Crystal; Symmetry; System; Method; Remark; Marcus barrier for conduction-band electron capture by the -2 charge state [eV]
monoclinic HfO2; P21/c; Si on Hf's site next to a vacancy of O, on the O site with 3 Hf neighbours at a mean 2.08 Å, net spin 0 μB at charge -2 and 1 μB at charge -3, in a metastable form at charge -2; r²SCAN; "it has rearranged away from the named sites; one charge is never the lowest (negative U); from an extrapolated curve; such barriers missed their lab check, and real ones can be far lower"; 0.11